First-principles data

compound	system	functional	remark	energy of the pre-reaction complex relative to the gas-phase molecule and the bare glass [eV]
HfSiO4 in the amorphous state	reaction Si-O + H2S → Si-SH + H-O of one molecule with one Si-O bond, attack on Si bonded to 4 O, cleaving one typical 1.62 Å bond to O that bridges 2 Si at 138°	r2SCAN on r2SCAN+rVV10 geometries	not checked against measurements; a learned potential made the glass; the search is unsure in glasses with a metal	0.39
As2Se3 in the amorphous state	reaction As-Se + HCl → As-Cl + H-Se of one molecule with one As-Se bond, at one 2.43 Å bond selected for low transition-state and product energies, attacked As coordinated by 3 Se, leaving Se by 2 As, As–Se–As angle 88°	rev-vdW-DF2 on r2SCAN+rVV10 geometries	not checked against measurements; a learned potential made the glass	-0.13
CaMgSi2O6 in the amorphous state	reaction Ca-O + H2 → Ca-H + H-O of one molecule with one Ca-O bond, bond length 2.36 Å (representative site), attacked Ca bonded to 6 O, leaving O bonded to 1 Si, 1 Mg and 1 Ca, angles to the bond 104° and 129°	r2SCAN+rVV10	not checked against measurements; a learned potential made the glass; the search is unsure in glasses with a metal	-0.02